Ir (Fm-3m), free-standing 1.78 nm thick (111) film, 8 atomic layers, with 7.8 O atoms/nm² adsorbed in an ordered layer on the top face by PBEsol on rescaled r2SCAN geometries (remark: not checked against measurements) => oxygen adsorption energy ΔE_ads per adatom (referenced to ½ O2, negative if favorable, without zero-point correction) -1.79 eV
NiAl (Pm-3m), free-standing (110) slab, 3.04 nm thick,, thickness: 15 atomic layers, adsorbate: O (ordered, top side only), coverage: 8.6 atoms/nm² by DFT-r2SCAN (remark: not checked against measurements) => oxygen adsorption energy ΔE_ads per adatom (referenced to ½ O2, negative if favorable, without zero-point correction) -3.66 eV